Task: estimate the r²SCAN result for a (100)-oriented surface of BaZrO3 (barium zirconium oxide) (space group Pm-3m, no. 221) (cubic perovskite structure, 16.8 Å slab, relaxed in the 1×1 cell, cut between atomic planes 2.10 Å apart, with Zr and O outermost on one side and Ba and O on the other, on the side cut with Ba and O outermost, for the O atom 2.07 Å below the outermost atom) (remark: may depend on the slab's thickness).
Answer: out-of-plane displacement Δz from the bulk site (positive outward) 0.02 angstrom, in-plane displacement from the bulk position 0.00 angstrom, Bader effective charge Q -1.41 e and nearest O–Zr separation 2.103 angstrom

Task: estimate the B3LYP-D4/C-PCM result for the first intermediate of F⁻ attack on the Si-Ge bond of the SiGe cluster model Si(GeH3)(SiH3)(OH)-GeH3 in aqueous solution (3 further explicit waters, etchant at 1 mol/L, associative path; at this point: adduct).
Answer: Si–Ge_LG distance (LG: leaving group) 2.554 angstrom, length of the new Si-F bond 1.805 angstrom and ∠(new ligand–central atom–leaving group) 175 °

Q: What does rev-vdW-DF2 give for an ordered monolayer of the phosphonic acid C10H6F17O3P (R-PO(OH)2 → RPO3H* + ½ H2, R = 1H,1H,2H,2H-perfluorodecyl) on clean ruthenium (0001) surface (packing density 2.27 molecules/nm², 1 per supercell) (remark: not checked against measurements)?
A: The ΔE_rxn per molecule (vs uncoated surface + gas, negative if favourable) is -2.23 eV, the monolayer formation energy per unit area from the uncoated surface and the gas (negative if favourable) is -5.1 eV/nm² and the work function of the unfunctionalized surface is 5.34 eV.

Task: estimate the r²SCAN result for a Zn atom (bonded to 4 O at 1.90 to 2.05 Å) in a-InZnO (In:Zn = 1:2) (melt-quench model no. 6, without defects) (remark: such values missed their lab check; a learned potential made the glass).
Answer: ⁶⁷Zn NQCC (C_Q) -20.0 MHz and quadrupolar asymmetry 0.39

Q: What does optB86b-vdW on r2SCAN geometries give for dissolved Os in Mo (space group Im-3m) (remark: the same calculation in r2SCAN missed its lab check on differences between solutes)?
A: The equilibrium Ea for diffusion via vacancies, from the ground-state site is 3.70 eV.

Task: estimate the TASK result for V_Ga near the interface of SiO2 on the polar faces of GaN (depth 6.0 Å in GaN, interface 1 = Ga-polar (0001) GaN meeting SiO2, 4 N nearest neighbours) (remark: one site in one model; one charge is only metastable; the defect moves or rebonds away from this site; not converged with the cell's size; an unsure charge correction; the same calculation in HSE06 missed its lab check).
Answer: energy of the +4/+3 transition level relative to the valence-band edge of GaN -0.26 eV

Task: estimate the DD-r2SCAN result for Sr replacing Hf in polar orthorhombic hafnium(IV) oxide (space group Pca21, no. 29) (net magnetization 0 μB (q = 0), 1 μB (q = -1)) (remark: a lower electronic state was found; one charge is never the lowest (negative U); such values missed their lab check).
Answer: Franck–Condon energy EFC in final charge state 0, from the ground-state geometry of initial charge state -1 2.25 eV, Huang–Rhys factor in charge state 0, starting from the geometry of charge state -1 61, ħω_eff, charge state q = 0, along the 0/-1 configuration coordinate 34 meV and ħω_eff, charge state q = -1, along the 0/-1 configuration coordinate 24 meV

Task: estimate the PBEsol on HSE06 geometries result for a defect pair of Cu replacing Zn and N replacing O in ZnO (zinc monoxide) (charge -1, spin 1/2, about C3v symmetry, nucleus: Zn with 4 O at 1.95 to 1.98 Å, 3.25 Å from the atom with the most spin, mean of 3 alike) (remark: the isotropic part lacks core polarization).
Answer: isotropic part of the zinc-67 hyperfine coupling 2.69 MHz and axial hyperfine parameter b(⁶⁷Zn) (where A∥ = a + 2b) 0.61 MHz

Task: estimate the r2SCAN+rVV10 result for the band of the antisymmetric Si-O stretch of O bonded to La and two Si (one mode per cell) at the reacting site after the step La-O-H* + Hf(NMe2)4 → La-O-Hf(NMe2)3* + HNMe2 (earlier: LaCp3 binds at O-H and loses Cp as CpH, then H2O replaces the grafted group's Cp with OH, releasing CpH (twice)) on α-cristobalite SiO2(101) surface with 4.9 single silanol groups per nm² (A_cell = 1.6 nm²) (remark: other bonds also changed, which the equation doesn't show; the product may have lower forms).
Answer: mean bond distance of the stretching bonds 1.634 angstrom, longitudinal Cartesian force constant between the bonded atoms 23.0 eV/Å² and participation of the named motion in the band 62 %

Task: estimate the LAK with a full core hole on r2SCAN geometries result for an O atom (neighbours Ga at 1.86 Å (which has 4 O), Ga at 1.89 Å (4 O), Ga at 1.98 Å (4 O); 1.81 Å from the defect) at an O vacancy (charge +2; the missing O was bonded to 3 Ga; nearest metals Ga at 1.8 Å, Ga at 2.4 Å, Ga at 2.6 Å, Ga at 2.9 Å and Ga at 3.3 Å) in amorphous Ga-Zn oxide (Ga:Zn = 5:1) (1 eV broadening, energy scale calibrated to ZnO's measured peak) (remark: not checked against measurements; a learned potential made the glass; includes a lasting rearrangement of the glass).
Answer: oxygen K-edge photoabsorption cross section at peak 1 of 2 1.25 Mb and maximum cross-section σ_max of O K-edge absorption peak 2 of 2 0.43 Mb

Q: What does rev-vdW-DF2 give for splitting of SiH4* into SiH3* and H* on Si-terminated RhSi(011) in the MnP structure type, indexed with b < a < c, precovered by 15.2 Si per square nanometre (lateral cell area: 1.58 nm²) (remark: this method missed its lab check on clean surfaces' barriers)?
A: The activation energy from the adsorbed reactant is 0.69 eV, the transition-state energy relative to the separately adsorbed products is 1.61 eV and the apparent activation energy relative to the gas-phase reactant is 0.39 eV.

Task: estimate the r²SCAN result for Ni at the coincidence interface of Ru(0001) with N-terminated TiN(111) (substituting on the most open Ru site, one solute atom per 1.01 nm², matched at 16:13 surface cells, rotated by 13.9°, TiN strained by 0.3% and 0.3%) (remark: not checked against measurements; an idealized interface, with no sites tried inside the TiN).
Answer: solute binding energy relative to a substitutional site in bulk Ru, negative if bound -0.10 eV

Q: What does LDA give for a CaTiO3–CaHfO3 perovskite superlattice with (001) orientation (alternating 1 and 1 cation layers, zero stress, space group P21, pseudocubic axes with a ≤ b) (remark: not checked against measurements)?
A: The cell length a is 3.850 angstrom, the b lattice parameter is 3.863 angstrom, the unit cell parameter c is 3.856 angstrom, the formula unit volume Vfu is 57.31 Å^3, the avg. ∠M–X–M (X = anion linking MX₆ octahedra) is 148.5 ° and the maximum angular distortion of the unit cell from 90° is 1.8 °.

Task: estimate the HSE06 on r2SCAN geometries result for heavily doped AlAs (F-43m) with 3.12% substitution of Al by Zn ([Zn] = 6.8×10²⁰ cm⁻³) (periodically repeated neutral dopants, lattice constants fixed at the undoped r2SCAN values, no SOC) (remark: this method missed its lab check).
Answer: plasma effective mass of holes (undoped host, rigid bands, same carrier density) 0.531 m_e and bare plasma frequency ωp of the pristine host under rigid-band p-type doping to the same carrier density 1.33 eV

Task: estimate the rev-vdW-DF2//r2SCAN+rVV10 result for the etch step (*N)2(*NH)Si(OH) + H2O(g) + H2O(g) → (*N)(*NH)Si(OH)2 + *NH + H2O(g) (H2O breaking the Si-N back bond (to *N), with a second H2O as the proton's relay) on β-Si3N4(0001) (NH2: 6.0 nm⁻², NH: 6.0 nm⁻²) (1.50 nm² slab model) (remark: not checked against measurements).
Answer: pre-reaction coadsorption energy of the two molecules (negative values indicate binding) -1.01 eV, relative energy of the separated products (separated reactants = 0) 1.03 eV, reaction energy from separated reactants to separated products at the most favorable site found 0.14 eV and reaction energy from separated reactants to adsorbed products 0.72 eV

Task: estimate the rev-vdW-DF2 result for Ni(CH2CHCH2)2(g) + AlI3(g) + 5/2 H2(g) → NiAl(s) + 2 CH3CHCH2(g) + 3 HI(g) (remark: this method missed its lab check, putting depositions too far uphill).
Answer: electronic energy of reaction -0.25 eV, reaction free energy at 200 °C with each gas at 1 bar -0.71 eV, reaction free energy at 300 °C with each gas at 1 bar -0.84 eV and reaction free energy at 400 °C with each gas at 1 bar -0.95 eV

Task: estimate the LAK on r2SCAN geometries result for an In atom (bonded to 5 O and 1 H; to 5 O without the defect; 1.91 Å from the defect) at interstitial H (charge -1; as H on metal; nearest metals Zn at 1.7 Å, In at 1.9 Å, In at 2.2 Å, In at 2.8 Å and In at 3.2 Å) in amorphous In-Ga-Zn-O (In:Ga:Zn = 3:1:2) (remark: such values missed their lab check, which had only other elements; a learned potential made the glass; usually not the lowest form at this charge).
Answer: quadrupole coupling constant C_Q of ¹¹⁵In -295 MHz

Q: What does ωB97M-V/SMD//B3LYP-D4 give for the intermediate species in Ge–O bond rupture through attack of OH⁻ on Ge(OH)3-OGe(OH)3 (a molecular model of GeO2) in aqueous medium (1 further explicit water, etchant at 1 mol/L, associative path; at this point: adduct)?
A: The WBI(Ge–O_leaving) is 0.55, the charge of the central Ge in Knizia's intrinsic atomic orbital scheme is 1.71 e and the IAO atomic charge on the departing O atom is -0.98 e.

Q: What does r²SCAN give for an In atom (with a share of the trapped electrons; neighbours O at 2.17, 2.21, 2.23 and 2.28 Å; nearest metal In at 2.85 Å; 1.71 Å from the defect) at an O vacancy (charge 0; the missing O was bonded to 3 In and 1 Ga; nearest metals In at 1.7 Å, In at 2.3 Å, Ga at 2.5 Å, Ga at 2.8 Å and In at 2.8 Å) in amorphous In-Ga-Zn-O (In:Ga:Zn = 2:3:1) (remark: such values missed their lab check, which had only other elements; a learned potential made the glass)?
A: The quadrupole coupling constant C_Q of ¹¹⁵In is 275 MHz and the quadrupolar asymmetry is 0.35.

Task: estimate the HSE06 on r2SCAN geometries result for a Zn atom (bonded to 4 O; to 5 O without the defect; 2.52 Å from the defect) at an O vacancy (charge 0; the missing O was bonded to 2 In, 1 Ga and 1 Zn; nearest metals In at 2.3 Å, In at 2.4 Å, Zn at 2.5 Å, Ga at 3.0 Å and Zn at 3.2 Å) in amorphous In-Ga-Zn-O (In:Ga:Zn = 2:1:3) (remark: such values missed their lab check; a learned potential made the glass).
Answer: ⁶⁷Zn NQCC (C_Q) -30.1 MHz

Q: What does ωB97X-D3(BJ) give for the gas-phase protolysis of dicarbonyl(cyclopentadienyl)rhodium(I) with CH3CH2OH to Rh(CH3CH2O)(CO)2 + CpH?
A: The distance between the Rh and C atoms of the reacting bond in the first reactant is 2.23 angstrom, the Mayer bond order (MBO) of the reactive Rh–C bond in the first reactant is 1.68, the q_Hirshfeld(Rh) in the first reactant is 0.21 e, the length of the hydrogen–oxygen bond that reacts in the second reactant is 0.96 angstrom and the Mayer bond order of the reacting H-O bond in the second reactant is 0.98.

Task: estimate the ωB97M-V//ωB97X-D3(BJ) result for the gas-phase dissociative electron attachment e⁻ + Co(EtCp)F → Co(EtCp)⁻ + F (remark: not checked against measurements).
Answer: 0 K thermochemical limit for the reaction 4.75 eV

Q: What does HSE06//r2SCAN+rVV10 give for an isolated Ag atom adsorbed on 1L-MoS2 at +3% biaxial strain (remark: the same calculation in r2SCAN+rVV10 missed its lab check on barriers)?
A: The minimum activation energy for surface diffusion by hopping is 0.088 eV.

Q: What does harmonic transition-state theory on optB88-vdW//rev-vdW-DF2 give for the reaction Nb(CH3)3Cl2* → Nb(CH3)2Cl2* + CH3* on Si-terminated NbSi2(10-12) precovered with 6.5 CH3 per nm² (lateral cell area: 1.53 nm²) (remark: the same calculation in rev-vdW-DF2 missed its lab check on clean surfaces' barriers; the surface itself rearranges; the barrier may be far too high, as the path may not begin at the reactant's lowest pose; the saddle has no imaginary mode on a rigid slab; the layer rearranges into a higher form than its reference, and a lower one may exist; may include a further rebuilding of the surface; may be too fast, as any rise to the separated fragments isn't counted)?
A: The log10 kf(200 °C) in s⁻¹ is -11.4, the log10 kf(300 °C) in s⁻¹ is -8.1 and the log10 kf(400 °C) in s⁻¹ is -5.8.